Computed values

r²SCAN run on Ca2MnPd7P3 in I-4m2 finished: mean net atomic charge of Ca from Bader analysis = 1.44 e, mean net atomic charge of Mn from Bader analysis = 0.94 e, mean net atomic charge of Pd from Bader analysis = -0.36 e, mean net atomic charge of P from Bader analysis = -0.43 e
r²SCAN+rVV10 run on NbMo2Se2S4 in R3m, no. 160 finished: enthalpy of formation = -0.94 eV/atom
HSE run on cadmium oxide in P63mc, no. 186 finished: calculated minimum vertical gap between the valence and conduction bands = 1.04 eV, calculated band gap in the presence of spin-orbit coupling = 1.02 eV, calculated smallest direct gap including spin–orbit coupling (SOC) = 1.02 eV; vs experimental value: CdO (Fm-3m): optical gap 2.5 eV; CdO (cubic, Fm-3m): smallest direct gap 2.27 eV
r²SCAN run on MgScInS4 in Imma finished: K_0 = 76 GPa
r²SCAN+rVV10 run on C18H12Cl3OP in P-1, no. 2 finished: first-neighbor distance r(C–H) = 1.08 Å, C–C nearest-neighbor distance = 1.39 Å, first-neighbor distance r(P–O) = 1.49 Å, first-neighbor distance r(C–Cl) = 1.73 Å
r²SCAN run on B20 PtGa finished: real dielectric function ε_1(633 nm) = 7.4, imaginary permittivity ε″ at 633 nm = 17
HSE run on MnIn2SnCl6 in R-3, no. 148 finished: calculated energy gap = 3.24 eV
r²SCAN run on Ti3Ta3B4 in Amm2 finished: calculated energy gap = 0.00 eV
r²SCAN run on Ag5S in Cmmm, no. 65 finished: imaginary part of the interband dielectric function at 0.5 eV = 8.3, imaginary part of the interband dielectric function at 0.75 eV = 9.1, imaginary part of the interband dielectric function at 1 eV = 12, imaginary part of the interband dielectric function at 1.25 eV = 14, imaginary part of the interband dielectric function at 1.5 eV = 16, imaginary part of the interband dielectric function at 2 eV = 18
r²SCAN run on Ti2Co3 in I4/mmm, no. 139 finished: calculated energy gap = 0.00 eV
r²SCAN+rVV10 run on ordered ZnTe0.8Se0.2 in P3m1, no. 156 finished: Pugh's ductility index (B/G) = 2.16, longitudinal wave velocity = 3.95 km/s, shear-wave speed c_s = 2.11 km/s, average sound velocity = 2.36 km/s, θ_Debye = 234 K, minimal lattice thermal conductivity (k_min) = 0.51 W/(m K)
r²SCAN run on ScZr4In in Cmmm finished: K_0 = 83 GPa
r²SCAN run on HfZr2IrAg2Al3 in Amm2, no. 38 finished: calculated band gap in the presence of spin-orbit coupling = 0.00 eV
r²SCAN run on YRhSi3 in Cmmm, no. 65 finished: real dielectric function ε_1(633 nm) = 3.4, imaginary permittivity ε″ at 633 nm = 13
r²SCAN+U run on nickel titanate in R3c, no. 161 finished: energy separation to the next valence band of the same spin = 0.00 eV
r²SCAN+rVV10 run on Cs2Ga6Ge3Te14 in P-3m1, no. 164 finished: Ge–Ge nearest-neighbor distance = 2.43 Å, first-neighbor distance r(Ge–Te) = 2.58 Å, first-neighbor distance r(Ga–Te) = 2.61 Å, first-neighbor distance r(Cs–Te) = 4.14 Å